Simulation summary

CoCuLaP$_{2}$ (I-4m2), (100) slab, slab thickness = 5.9 Å | r²SCAN | density of states within about 0.2 eV of the Fermi level: 0.409 states/eV per atom | spin polarisation near the Fermi level: -22.80 % | largest spin moment on one atom: 1.502 μB
Ag$_{5}$Pt (P-6m2), substitutional copper impurity at the silver site (Cu$_{\mathrm{Ag}}$) (site 2 of 3), 1/20 substitution | HSE | substitution energy: 0.2 eV
YZr2Zn9 (C2/m), Hf substituting for Zr, 1 in 6 | r²SCAN | substitution energy: 0.3 eV
MoTiZr$_{3}$C$_{5}$ (Cm), neutral interstitial oxygen atom (O$_{\mathrm{i}}$), supercell of 30 atoms | TASK (remark: doubtful: the cells may differ in a second way, such as a distortion that only some of them made, so their differences needn't come from the stated change) | density of states within about 0.4 eV of the Fermi level: 0.148 states/eV per atom
Sn$_{2}$AuPdLa (P2$_{1}$/m), (010) slab, slab thickness = 6.9 Å | r²SCAN (remark: doubtful) | density of states within about 0.2 eV of the Fermi level: 0.556 states/eV per atom
TlOsOCl$_{4}$ (C2/m), freestanding sheet, 1L | mBEEF (remark: doubtful) | density of states within about 0.2 eV of the Fermi level: 0.473 states/eV per atom
Ga$_{2}$Pd$_{2}$PtRh, thin (110)-oriented layer, thickness ≈ 7 Å, indices referred to the ordered cell, Sn substituted for the outermost Ga | r²SCAN | density of states within about 0.2 eV of the Fermi level: 0.532 states/eV per atom
BeO (P42/mnm), Fe substituting for Be, 1 in 16 | SOGGA11 | substitution energy: 5.4 eV
ZnCuPtY$_{3}$Mg$_{3}$ (P3), neutral yttrium antisite on the magnesium site (Y$_{\mathrm{Mg}}$), 27-atom supercell, elemental reference states | PET-OMat-S (machine-learned potential) | defect formation energy: 0.5 eV
CuRhCa$_{3}$ (Pmmn), (001) slab, slab thickness = 6.5 Å | r²SCAN | mean distance to the nearest neighbour: 2.717 Å | distance between the film's outermost nuclei: 4.569 Å | shortest distance between two atoms: 2.453 Å
BiPd$_{5}$Se$_{2}$ (I4/mmm), freestanding sheet, 3 monolayers | rVV10 | cleavage energy: 0.6 J/m2
Ag$_{3}$MgCa$_{4}$ (P4/mmm), neutral silver antisite on the magnesium site (Ag$_{\mathrm{Mg}}$), 32-atom supercell, elemental reference states | MACE-MPA-0 (machine-learned potential) | defect formation energy: -0.7 eV
K$_{2}$RbP (Fm-3m) | r²SCAN | energy of formation: -0.3 eV/atom
In$_{2}$Se (Cmcm), (001) slab, slab thickness = 12.0 Å | DFT-LDA | calculated band gap: 0.0 eV
GaAl4PAs4 (Cm), (010) surface, 8.0 Å film | GAM | electron affinity: 3.7 eV
GaCaI$_{3}$ (C2/m) | GGA-PBEsol | calculated smallest direct gap: 2.769 eV
USeO5 (P21/m), sheet, 1 layer | rVV10 | cleavage energy: 0.5 J/m2
MoYO$_{3}$ (Pnma), (100) slab, slab thickness = 11.8 Å | PBEsol+DMFT (remark: not the ground state) | largest lasting moment of a d shell in the paramagnet: 2.642 μB | largest instantaneous moment of a d shell: 2.844 μB
Bi$_{3}$SbS$_{2}$Te$_{4}$ (Pm), freestanding sheet, 1L | DFT-LDA (remark: doubtful) | ionization energy: 5.3 eV
D019 Ir$_{3}$W, substitutional aluminum impurity at the tungsten site (Al$_{\mathrm{W}}$), 1/6 substitution | r²SCAN | density of states within about 0.4 eV of the Fermi level: 0.429 states/eV per atom
Al$_{2}$NiRh (Fm-3m) | HSE03+SOC | density of states within about 0.2 eV of the Fermi level: 0.489 states/eV per atom | mean Fermi velocity: 6.045 10⁵ m/s
Hf2TaGe6 (C222) | GGA-PBEsol | calculated band gap: 0.0 eV
SrSn2Te3 (Pmc21) | MACE-MPA-0 (machine-learned potential) | volume: 34 Å³/atom
Pd4Pt4In (I4/mmm) | vdW-DF-C09 (remark: doubtful: it includes the strain energy of another functional's geometry) | energy of formation: -0.2 eV/atom
GaLiO$_{2}$ (I-42d), (110) slab, slab thickness = 4.7 Å | HSE | electron affinity: 2.8 eV
rocksalt ScN, substitutional lanthanum impurity at the scandium site (La$_{\mathrm{Sc}}$), 1/16 substitution | HISS+SOC | calculated widest gap near the Fermi level: 1.431 eV | calculated gap between filled and empty levels: 1.431 eV; vs measured: undoped ScN (Fm-3m): band gap 0.9 eV
YAgZrS4 (Imma) | r²SCAN | energy of formation: -1.7 eV/atom
Mg3Au2Zn (P4/mmm), Pt substituting for Au, 1 in 16 | r2SCAN+SOC | density of states within about 0.4 eV of the Fermi level: 0.266 states/eV per atom
AlHf$_{8}$ (I4/mmm), (001) slab, slab thickness = 8.5 Å | GGA-PBEsol | surface energy: 1.9 J/m2
GaBNP (P3m1), (11-20) slab, slab thickness = 7.9 Å | HSE | mean distance to the nearest neighbour: 1.711 Å | distance between the film's outermost nuclei: 6.817 Å | shortest distance between two atoms: 1.396 Å
ordered CsCl$_{0.75}$Br$_{0.25}$ (Pm-3m), neutral cesium vacancy defect (Vac$_{\mathrm{Cs}}$) (next to 2 Br and 4 Cl), 32-atom supercell, elemental reference states | PET-OMat-S (machine-learned potential) | defect formation energy: 3.0 eV
WMoS2Te2 (Pm), sheet, 2 layers | r2SCAN+rVV10 | calculated band gap: 0.0 eV